Computed values

At the DFT-r2SCAN level, Ru5W4Ti (No. 123) (+1.6% biaxial strain parallel to (001)) shows an atomic volume of 15 Å3/atom. According to DFT-r2SCAN, Cr3Ge (No. 221) has a density of states within about 0.2 eV of the Fermi energy of 1.113 states/eV per atom and a mean magnitude of the group velocity on the Fermi surface of 2.767 10⁵ m/s. According to WC, Sc2BiAlO6 (R3) (-1% uniaxial strain along [0001]) has a calculated energy band gap of 2.4 eV. At the PBE0@PBE level, MoW3O12 (No. 75) (+2% axial strain along [001] at fixed cross-section) shows a calculated energy band gap of 2.9 eV. At the PET-OMat-S (machine-learned potential) level, MnCoPd3Ni3 (P-4m2) (-0.5% biaxial strain in the (001) plane) shows an atomic volume of 13 Å3/atom. According to DFT-PBEsol, Sc3InGa2N6 (Cm) (+0.75% biaxial strain in the (001) plane) has an E(ε) − E(0) of 1.047 meV atom⁻¹ and an average in-plane normal stress (+ tensile, − compressive) of 2.033 GPa. At the WC level, PdNi2 (P63/mmc) shows a net spin moment of 0.5 μ_B/atom. At the LAK level, TiNbCN (No. 8) shows a density of states within about 0.4 eV of the Fermi energy of 0.330 states/eV per atom.